Compound & Functional & Remark & C-H bond length in the transition state (breaking bond) [Å] & H-O bond length in the transition state (forming bond) [Å] & Magnitude of the TS imaginary frequency with the slab atoms held fixed [cm-1] & net Bader charge on the adsorbate in the activated complex [e] & ZPE correction to the forward barrier [eV] \\
\hline
reaction CH2CCH(CH2)O* + O* → CH2CH(O)CCH* + OH* on the Rh(100) surface & rev-vdW-DF2 & a lower path, on which other bonds change too, may exist & 1.36 & 1.27 & 1510 & -1.42 & -0.11 \\